First-principles data

formula, space group, system, functional, result, expt.
CuRh2Te4, "Fd-3m, no. 227", -, DFT (r2SCAN), density ρ 7.732 g/cm³; average nearest-neighbor distance 2.595 angstrom; a 11.02 angstrom; average nearest-neighbor distance at the 4-coordinate Te site 2.633 angstrom, -
SrSiF, "R-3m, no. 166", -, hybrid DFT (HSE06), density ρ 3.702 g/cm³; average nearest-neighbor distance 2.475 angstrom; a 3.991 angstrom; c-axis lattice parameter 26.29 angstrom; Si-site bond distance averaged over the first neighbor shell 2.462 angstrom, -
Zr2Sn2S5Se3, "P3m1, no. 156", -, HSE06+D3, density ρ 4.636 g/cm³; average nearest-neighbor distance 2.592 angstrom; a 3.704 angstrom; c-axis lattice parameter 24.63 angstrom; average nearest-neighbor distance at the 6-coordinate Zr site 2.617 angstrom, -
GeMnSe4, "C2/m, no. 12", -, r²SCAN+rVV10, density ρ 5.613 g/cm³; average nearest-neighbor distance 2.495 angstrom; a 13.22 angstrom; unit-cell parameter b 3.575 angstrom; c-axis lattice parameter 6.250 angstrom; conventional-cell β 117.4 °, -
Mg2ZnAl, P21/m, P21/m order with 0% unlike pairs, DFT (r2SCAN), density ρ 3.143 g/cm³; average nearest-neighbor distance 2.738 angstrom, -
Bi4SSeTe4, "Cm, no. 8", -, r²SCAN+D3(BJ), density ρ 7.504 g/cm³; average nearest-neighbor distance 2.972 angstrom; a 20.36 angstrom; unit-cell parameter b 4.294 angstrom; c-axis lattice parameter 7.433 angstrom; conventional-cell β 97.06 °, -
HfTa2Co3Zn6, "Cmm2, no. 35", -, DFT (r2SCAN), density ρ 10.93 g/cm³; average nearest-neighbor distance 2.538 angstrom; a 4.127 angstrom; unit-cell parameter b 12.41 angstrom; c-axis lattice parameter 6.582 angstrom; average nearest-neighbor distance at the 13-coordinate Co site 2.700 angstrom, -
MgHg4S3Se2, R3m, -, DFT (r2SCAN), density ρ 6.723 g/cm³; average nearest-neighbor distance 2.562 angstrom; a 4.226 angstrom; c-axis lattice parameter 51.77 angstrom; average nearest-neighbor distance at the 4-coordinate Hg site 2.613 angstrom, -
AuAgF6, "P-3, no. 147", -, DFT (r2SCAN), density ρ 5.203 g/cm³; average nearest-neighbor distance 2.012 angstrom; a 5.683 angstrom; c-axis lattice parameter 14.34 angstrom, -
MgZn3S2Te2, R3m, -, DFT (r2SCAN), density ρ 4.495 g/cm³; average nearest-neighbor distance 2.457 angstrom; a 4.108 angstrom; average nearest-neighbor distance at the 4-coordinate Mg site 2.704 angstrom, -
LuWO4, "C2/c, no. 15", -, DFT (r2SCAN), density ρ 9.943 g/cm³; average nearest-neighbor distance 1.965 angstrom; a 6.721 angstrom; unit-cell parameter b 10.83 angstrom; c-axis lattice parameter 5.023 angstrom; conventional-cell β 129.4 °, -
copper antimony ditelluride, "Amm2, no. 38", -, DFT (r2SCAN), density ρ 7.214 g/cm³; average nearest-neighbor distance 2.728 angstrom; a 4.045 angstrom; unit-cell parameter b 5.783 angstrom; c-axis lattice parameter 8.669 angstrom; average nearest-neighbor distance at the 6-coordinate Cu site 2.760 angstrom, -
IrSb, "Fm-3m, no. 225", -, DFT (r2SCAN), density ρ 13.21 g/cm³; average nearest-neighbor distance 2.703 angstrom; a 5.405 angstrom; shortest Ir–X distance (X any atom) 2.703 angstrom, -
NiAgAl5, R3m, -, DFT (r2SCAN), density ρ 4.708 g/cm³; average nearest-neighbor distance 2.680 angstrom; a 2.814 angstrom; c-axis lattice parameter 46.52 angstrom; average nearest-neighbor distance at the 12-coordinate Al site 2.800 angstrom, -
La2FeScSe6, "Fm-3m, no. 225", -, DFT-PBEsol, density ρ 6.210 g/cm³; average nearest-neighbor distance 2.560 angstrom; a 9.697 angstrom; average nearest-neighbor distance at the 6-coordinate Sc site 2.534 angstrom, -
ordered Sn1.5Si1.5Pb, "P3m1, no. 156", -, DFT (r2SCAN), density ρ 5.826 g/cm³; average nearest-neighbor distance 2.639 angstrom; a 4.397 angstrom; c-axis lattice parameter 14.55 angstrom; average nearest-neighbor distance at the 4-coordinate Pb site 2.725 angstrom, -
In2Al5P3As4, "R3m, no. 160", -, DFT (r2SCAN), density ρ 3.856 g/cm³; average nearest-neighbor distance 2.446 angstrom; a 4.035 angstrom; c-axis lattice parameter 69.39 angstrom; average nearest-neighbor distance at the 4-coordinate As site 2.492 angstrom, -
Sr2Rh4NiBi3, "P-4m2, no. 115", -, DFT-PBEsol, density ρ 9.795 g/cm³; average nearest-neighbor distance 2.779 angstrom; a 4.361 angstrom; c-axis lattice parameter 11.34 angstrom; Bi-site bond distance averaged over the first neighbor shell 2.659 angstrom, -
NaTlBr2Cl2, "Cm, no. 8", -, HSE06+D3, density ρ 4.356 g/cm³; average nearest-neighbor distance 2.653 angstrom; a 13.82 angstrom; unit-cell parameter b 4.092 angstrom; c-axis lattice parameter 7.034 angstrom; conventional-cell β 118.6 °, -
Ni7Mg, Fm-3m, -0.5% biaxial strain in the (001) plane, DFT-PBEsol, density ρ 8.323 g/cm³; average nearest-neighbor distance 2.476 angstrom; minimum first-shell coordination distance d_min of Ni 2.476 angstrom; largest Ni–ligand distance in the first coordination shell 2.490 angstrom; out-of-plane strain ε⊥ for the (001) orientation 0.614 %, -
lithium gallium selenide, "Pccm, no. 49", "Pccm configuration, 50% heteroatomic pairs", r²SCAN+D3(BJ), density ρ 4.198 g/cm³; average nearest-neighbor distance 2.470 angstrom; a 5.027 angstrom; unit-cell parameter b 6.078 angstrom; c-axis lattice parameter 6.074 angstrom, "LiGaSe2 (Pna21): density 4.24 g/cm³ (single crystal, calculated from X-ray cell)"
NiV2S6, C2/m, -, r²SCAN+D3(BJ), density ρ 3.923 g/cm³; average nearest-neighbor distance 2.271 angstrom; a 12.46 angstrom; unit-cell parameter b 3.230 angstrom; c-axis lattice parameter 7.715 angstrom; conventional-cell β 105.7 °, -
TiPdNi4, "F-43m, no. 216", under uniaxial strain of +2.4% in the [001] direction, DFT (r2SCAN), density ρ 8.923 g/cm³; average nearest-neighbor distance 2.450 angstrom; minimum first-shell coordination distance d_min of Ti 2.722 angstrom; largest Ti–ligand distance in the first coordination shell 2.865 angstrom; average lateral strain -0.709 %, -
NaBaTiBiO6, "F-43m, no. 216", biaxially strained by -1% in the (001) plane, hybrid DFT (HSE06), density ρ 6.595 g/cm³; average nearest-neighbor distance 2.132 angstrom; minimum first-shell coordination distance d_min of Ba 2.823 angstrom; largest Ba–ligand distance in the first coordination shell 2.846 angstrom; out-of-plane strain ε⊥ for the (001) orientation 0.595 %, -
Fe6SnGe, P4/mmm, -, DFT (r2SCAN), density ρ 8.306 g/cm³; average nearest-neighbor distance 2.603 angstrom; a 3.769 angstrom; c-axis lattice parameter 7.409 angstrom; average nearest-neighbor distance at the 12-coordinate Sn site 2.691 angstrom, -
C10H16N2O3Se4, C2/c, -, r²SCAN+D3(BJ), density ρ 2.258 g/cm³; average nearest-neighbor distance 1.217 angstrom; a 25.99 angstrom; unit-cell parameter b 4.094 angstrom; c-axis lattice parameter 15.11 angstrom; conventional-cell β 104.9 °, -
W3SSe5, "Cm, no. 8", -, r²SCAN+D3(BJ), density ρ 8.947 g/cm³; average nearest-neighbor distance 2.486 angstrom; a 13.14 angstrom; unit-cell parameter b 3.280 angstrom; c-axis lattice parameter 9.993 angstrom; conventional-cell β 122.5 °, -
Ta5VIrSb, Pmm2, -, DFT (r2SCAN), density ρ 15.34 g/cm³; average nearest-neighbor distance 2.610 angstrom; a 5.166 angstrom; unit-cell parameter b 5.194 angstrom; c-axis lattice parameter 5.122 angstrom; average nearest-neighbor distance at the 12-coordinate Ir site 2.875 angstrom, -
Cs2VCl5Br, "I4mm, no. 107", -, DFT (r2SCAN), density ρ 3.421 g/cm³; average nearest-neighbor distance 2.640 angstrom; a 7.349 angstrom; c-axis lattice parameter 10.31 angstrom; average nearest-neighbor distance at the 12-coordinate Cs site 3.674 angstrom, -
Fe5Si7, I4mm, -, DFT (r2SCAN), density ρ 5.231 g/cm³; average nearest-neighbor distance 2.274 angstrom; a 7.272 angstrom; c-axis lattice parameter 5.713 angstrom; Si-site bond distance averaged over the first neighbor shell 2.450 angstrom, -
CoNi2Sn, "P4/mmm, no. 123", -, DFT-PBEsol, density ρ 9.869 g/cm³; average nearest-neighbor distance 2.578 angstrom; a 3.646 angstrom; c-axis lattice parameter 3.734 angstrom; average nearest-neighbor distance at the 12-coordinate Co site 2.599 angstrom, -
In5GaAs6, "P3m1, no. 156", -, DFT (r2SCAN), density ρ 5.489 g/cm³; average nearest-neighbor distance 2.595 angstrom; a 4.259 angstrom; c-axis lattice parameter 21.06 angstrom; average nearest-neighbor distance at the 4-coordinate As site 2.617 angstrom, -